Computed values

Task: estimate the r2SCAN result for the 193Ir Mössbauer spectrum of IrBaNa [R-3m].
Answer: Ir Mössbauer ΔEQ 3.25 mm/s, EFG tensor eigenvalue Vzz for Ir 21.1 ×10²¹ V/m² and Ir quadrupolar asymmetry parameter ηQ 0.00

Task: estimate the r2SCAN result for AlGa3IrCa [Pmma].
Answer: EFG tensor eigenvalue Vzz for Ir 1.93 ×10²¹ V/m² and Ir quadrupolar asymmetry parameter ηQ 0.78

Q: What does r2SCAN give for Ga4Au2Pd [C2/m]?
A: The absolute value of the nuclear quadrupole coupling constant of gold is 259 MHz and the highest-frequency Au NQR line is 148 MHz.

Task: estimate the r2SCAN+rVV10 result for Bi2PtPdBa [P2_1/m].
Answer: EFG tensor eigenvalue Vzz for Pt 10.6 ×10²¹ V/m² and Pt quadrupolar asymmetry parameter ηQ 0.89